Compound & Symmetry & Case & Functional & Remark & Result \\
\hline
reaction SiCl2I* → SiClI* + Cl* on Si-terminated ZrSi2(021) (axes c < a < b) & - & - & RPBE//rev-vdW-DF2 & the barrier may be too low, as DFT didn't follow the whole path & forward activation barrier from the adsorbed reactant 0.38 eV \\
monoclinic hafnium oxide & - & arsenic replacing hafnium (AsHf), charge 0, spin 1/2, about C1 symmetry, nucleus: As with 3 O at 1.79 to 1.81 Å, part of the defect and with the most spin & r2SCAN on HSE06 geometries & this charge is never the stable one & arsenic-75 quadrupolar coupling constant CQ -83.7 MHz; N↑ − N↓ in the atom's Voronoi cell 0.328 electrons \\
interstitial hydrogen close to the interface of nitridated SiO₂ on the polar faces of 4H-SiC & - & 1.2 Å into the amorphous SiO2 from interface 2, the C face, (000-1), of 4H-SiC against nitrided SiO2, bonded to 1 N at charge +1, bonded to 1 O at charge -1 & HSE & one site in one model; a metastable level; the H stays a proton, with its electrons on the stack's own atoms; its depth differs with its charge; this method missed its lab check & +1/0 trap level above the valence band edge of 4H-SiC 2.40 eV; +1/0 transition level below the CBM of 4H-SiC 0.73 eV; E(+1/0) − EV, with EV of amorphous SiO₂ 4.68 eV; trap depth below the conduction band of amorphous SiO₂, +1/0 transition 2.79 eV \\
first intermediate in the aqueous cleavage of the Si-C bond of Si(CH2SiH3)2F-CH2SiH3 (a cluster model of SiC or SiCO) by water & - & 3 further explicit waters, in pure water, associative path; at this point: adduct & ωB97M-V/SMD//B3LYP-D4 & - & Wiberg bond order (WBO) of the silicon–carbon bond to the leaving group 0.70; partial charge on the central Si from IAO population analysis 1.58 e; intrinsic atomic orbital (IAO) charge of the departing carbon -1.10 e; WBI of the newly formed Si–O bond 0.48 \\
CHCHCHCHCCHC(a) → CHCCHCHCCHC(a) + H(a) on the Ru(10-11) facet & - & - & RPBE//rev-vdW-DF2 & not checked against measurements & reaction energy relative to isolated adsorbed species, without coadsorbate interactions -0.37 eV \\
gaseous Os(OH)3 & - & name: trihydroxoosmium & PBE0-D3(BJ)//ωB97X-D3(BJ) & - & change in electronic energy from doublet to quartet 0.42 eV \\
diamond cubic silicon & Fd-3m & vacancy–lithium defect pair (V_Si–Liᵢ), total magnetic moment 2 μB for q = +1 and 3 μB for q = 0 & DD-r2SCAN & the spin is unsure; such values missed their lab check & spectral width of the emission at T = 0 K (e⁻ capture, initial q = +1) 0.13 eV \\
gas-phase abstraction from BCl₃ by atomic hydrogen to form BCl₂ and HCl & - & - & r2SCAN-D4//ωB97X-D3(BJ) & - & enthalpy of reaction at 298 K 55.7 kJ/mol \\
AlSb & F-43m & intrinsic stacking fault on (111), with 10×10²⁰ free electrons per cm³ & PBEsol on r2SCAN geometries & not checked against measurements & fault energy per unit area 14.4 mJ/m² \\
perovskite-phase BaTiO₃ with Sn occupying 2 of the Ti sites in 8 formula units & - & one quasi-random cell, stress-free, space group Cm, pseudocubic axes a ≤ b ≤ c, single domain at 0 K and fixed strain & LDA & the same calculation in r2SCAN+rVV10 missed its lab check; the cell is polar, so this may be a frozen ferroelectric's response & average total (electronic + ionic) dielectric constant 50.3; total (electronic + ionic) dielectric constant along a 58.6; total (electronic + ionic) dielectric constant along b 58.6; static dielectric constant along c 33.8 \\
the gas-phase dissociative electron attachment e⁻ + Fe(acac)2 → Fe(acac) + acac⁻ & - & acac: acetylacetonato & r2SCAN-D4//ωB97X-D3(BJ) & not checked against measurements; a ground state's spin is unsure & Eth (thermochemical, 0 K) 2.20 eV \\
bare NiSi(010), in the setting Pnma, whose b is the shortest axis & - & C atom (in C2H5S; bonded to 3 H and C) of reacted EtSH (split into C2H5S (on Si) and H (on Si)), coverage 0.89 per nm² & r2SCAN ΔSCF on r2SCAN+rVV10 geometries & its lab check passed, but had no case like this; the thin slab distorts; the surface is metastable, as it has a lower form; other products may be lower & C 1s binding energy (referenced to the Fermi level, calibrated to one measured line) 285.17 eV \\
*CHC → *C2 + *H on the Al/Ir-terminated IrAl(110) facet & - & - & harmonic transition-state theory on rev-vdW-DF2 & this method missed its lab check on barriers & log10 of the forward rate constant in s⁻¹ at 200 °C 3.1; log10 of the forward rate constant in s⁻¹ at 300 °C 4.9; log10 of the forward rate constant in s⁻¹ at 400 °C 6.2; log10(k_rev/s⁻¹) at 300 °C, per site at unit coverages 3.7 \\
(20-23) twin in WC-type TaN & - & - & RPBE & not checked against measurements; a lower structure may exist; the cut leaves faces that lie above the crystal's plain ones & work of separation 3.62 J/m2 \\
clean Mo(110) & - & tris(tert-butoxy)(hydroxy)silane adsorbed, lateral cell area: 1.12 nm² & r2SCAN+rVV10 & crowded by its periodic images; the adsorbed molecule has a nearly broken bond & energy of molecular adsorption, with negative values meaning bound -1.94 eV \\
AlN(0001) with θ(NH₂) = 0.75 and θ(NH₃) = 0.25 per top-layer Al atom & - & reaction N-H* + Hf(MeCp)2Me2 → N-Hf(MeCp)Me2* + MeCpH (Hf(MeCp)2Me2 = dimethylbis(methylcyclopentadienyl)hafnium), at a gas pressure of 10 Pa, in a 1.00 nm² simulation cell & transition-state theory on r2SCAN+rVV10 & this method missed its lab check on sticking probabilities; a higher saddle may lie on the way; a lower path may exist; crowded by its periodic images; the polar slab has an unscreened field; with estimated vibrations & log10 of the prefactor of the reaction from the adsorbed state in s⁻¹ at 250 °C 11.5; log k (base 10, k in s⁻¹) for the surface reaction from the adsorbed state at 250 °C -13.0 \\